Computed values

## pseudomorphic Si0.5Ge0.5 on Si(001), Ge atom (bonded to 2 Si at 2.40 Å and 2 Ge at 2.43 to 2.44 Å; 3.9 Å from the defect's centre; 4.9 Å into the Si0.5Ge0.5 from the interface) at a Si vacancy (charge 0; 2.1 Å into the Si0.5Ge0.5 from the interface) in a stack
r²SCAN ΔSCF on HSE06 geometries results
remark: atoms' shifts narrowly missed their lab check; one small model of the interface
core-level Ge 2p binding-energy shift (relative to the same atom without the defect): -0.12 eV